Calculated properties

r²SCAN run on ordered Mo0.5W0.5GeSi (Cmmm), superlattice, 1/1 stacking finished: D_calc = 9.364 g/cc, mean nearest-neighbor separation = 2.621 angstrom, unit-cell parameter a = 4.620 angstrom, lattice constant b = 7.992 angstrom, c = 4.623 angstrom, mean bond length at the W site for 10-fold coordination = 2.665 angstrom
PBE run on ordered NbAs0.25P0.75 (Cm) finished: ΔE_f = -0.94 eV per atom
EAM (force field) run on Co2Ni2CuPd (P3m1), superlattice, 1/1 stacking finished: elastic stiffness constant C44 = 51.42 GPa
PBE run on Ta2Nb4C3N3 (Pc), superlattice, 2/2 stacking finished: D_calc = 9.995 g/cc, mean nearest-neighbor separation = 2.240 angstrom, unit-cell parameter a = 5.943 angstrom, lattice constant b = 6.018 angstrom, c = 7.746 angstrom, β angle of the conventional unit cell = 103.3 °
PBE run on ordered Zn0.5Cd0.5Te (P3m1), superlattice, 4/4 stacking finished: average volume per atom = 32.9 A^3/atom
PET-OMat-S (machine-learned potential) run on HfGeSi (F222) finished: isotropic shear modulus μ (Hill approximation) = 84.55 GPa, Hill-averaged Young's modulus = 206.6 GPa, highest Γ-point phonon frequency of the simulation cell = 317.2 cm⁻¹
PBE run on Sn2S3Te (C2) finished: electron band mass = 0.36 m0
revPBE+D3(BJ) run on GaSe, two-dimensional (2D) nanosheet, two monolayers stacked with a 180° twist, selenium above gallium finished: conduction band minimum below the vacuum level = 3.85 eV
PBE run on ordered ZnSe0.25S0.25Te0.5 (P3m1), superlattice, 1/1 stacking finished: electron band mass = 0.10 m0
r²SCAN run on ordered InP0.5Sb0.25As0.25 (P-4m2), superlattice, 2/2 stacking finished: theoretical band gap = 0.16 eV
r²SCAN run on HfSeTe, two-dimensional (2D) nanosheet, parallel-stacked bilayer, Te on top of Te finished: work function Φ = 4.88 eV
r²SCAN run on AgAuCuIn (Pmm2), superlattice, 1/1 stacking finished: mean bond length at the Au site for 12-fold coordination = 2.889 angstrom